DFT results

formula & system & theory & remark & ground-state q$_{Bader}$(O) [e] & Q$_{Bader}$ of O (final state, incl. core-hole charge) [e] \\
\hline
α-cristobalite SiO2(101) with 4.9 single silanols per nm² & surface O atom (bonded to Si, and to Ta of the adsorbate; level with the adsorbate-free surface's top heavy atom) beside reacted Ta(NMe2)5 (turned into C10H31N5Ta (with H from the slab, on O)), coverage 0.61 per nm² & r2SCAN on r2SCAN+rVV10 geometries & other products may be lower & -1.47 & -0.85 \\